1. rock-salt magnesium oxide, substitutional B impurity at the Mg site, neutral, 1 unpaired electron, B relaxed off the site: HSE06 boron–oxygen separation (3 closest O atoms neighbouring B or its initial position) 1.54 angstrom, B–O stretching force constant for the 3 nearest O atoms among the neighbors of B and of its initial site 7.1 eV/Å², B–O distance (4th to 6th nearest O among the neighbors of B and of its initial site) 2.74 angstrom, k_stretch(B–O) for the 4th–6th closest O to B among those adjacent to it or to its initial site -0.1 eV/Å²
2. indium gallium zinc oxide in No. 160, substitutional B impurity at the Ga site, ordered model, neutral: PBEsol (remark: its small supercell probably lowers the symmetry) nearest-neighbor B–O distance 1.49 angstrom, B–O stretching force constant for the nearest O atom 8.2 eV/Å², distance from B to each of its 2nd to 3rd closest O neighbors 1.55 angstrom, B–O stretching force constant for the 2nd to 3rd nearest O atoms 2.8 eV/Å², distance between B and its 4th closest O neighbour 1.55 angstrom, B–O stretching force constant for the 4th nearest O atom 2.4 eV/Å²